- wurtzite GaN (P63mc), Li on Ga's site, charge -1, spin 1/2, about C3v symmetry, nucleus: N with 3 Ga at 1.88 to 1.90 Å and 1 Li at 1.96 Å, 3.44 Å from the atom with the most spin, mean of 3 alike: PBEsol on HSE06 geometries isotropic ¹⁴N hfcc 1.94 MHz, ¹⁴N anisotropic hyperfine constant b (A∥ = a + 2b) 2.37 MHz, quadrupolar coupling constant CQ for nitrogen-14 -1.89 MHz, Voronoi spin population of the atom 0.047 electrons
- beta-silicon nitride, Si antisite on the N site adjacent to a H interstitial defect, charge -1, spin 1/2, on the N site with 3 Si at a mean 1.74 Å, about C1 symmetry, nucleus: N with 3 Si at 1.71 to 1.77 Å, 3.26 Å from the atom with the most spin: r2SCAN on HSE06 geometries (remark: this charge is never the stable one; in a test radical the isotropic part was over 25% off the all-electron value) isotropic ¹⁴N hfcc 15.4 MHz, ¹⁴N anisotropic hyperfine constant b (A∥ = a + 2b) 1.27 MHz
- 2H-aluminum nitride, C incorporated on the Al sublattice, charge -2, spin 1/2, about Cs symmetry, nucleus: N with 1 C at 1.53 Å and 3 Al at 1.88 to 1.95 Å, 1.53 Å from the atom with the most spin, mean of 2 alike: PBEsol on HSE06 geometries (remark: this charge is never the stable one) isotropic ¹⁴N hfcc -0.87 MHz, ¹⁴N anisotropic hyperfine constant b (A∥ = a + 2b) 3.19 MHz, quadrupolar coupling constant CQ for nitrogen-14 2.65 MHz, Voronoi spin population of the atom 0.065 electrons